DFT results

formula; space group; case; method; remark; mean electron effective mass [electron masses]
BaSrLa2CoTe2O12; R3, No. 146; -; LDA+U; -; 0.62
HfSnO4; Cmmm, No. 65; -; DFT (PBEsol); -; 0.33
MgHg2S3; Cmc21; -; DFT (PBEsol); -; 0.11
GaSiO3; P-31m, No. 162; -; mBJ; -; 0.45
WMoS3Se; P2/m; -; LAK; doubtful; 0.60
Bi3SbS2Se4; Pm, No. 6; -; r2SCAN+D3(BJ); -; 0.16
Al2S2Se; C2/m, No. 12; -; r2SCAN+D3(BJ); -; 0.58
ordered GaSe0.75S0.25; C2/m, No. 12; two-dimensional (2D) nanosheet, thickness of 2 layers; rVV10; -; 0.14
In2S3; Pbam, No. 55; two-dimensional (2D) nanosheet, number of layers: 1; DFT-LDA; doubtful; 0.32
ZrSSe; Pmn21, No. 31; two-dimensional (2D) nanosheet, thickness of 3 layers; r2SCAN+D3(BJ); -; 0.71
Y2NiF8; C2/m; -; r2SCAN meta-GGA; doubtful; 7.44
RbK2I3; P-3m1; -; r2SCAN+rVV10+SOC; -; 0.34
Cs3RbNi2Bi4; Amm2, No. 38; -; r2SCAN meta-GGA; -; 0.31
Rb2ZrCl4Br2; I4/m, No. 87; -; DFT-LDA; -; 2.35
SrCaGeS4; Fdd2; -; DFT-LDA; -; 0.64
MgPb7Se7S; Cm; -; DFT (PBEsol); -; 0.17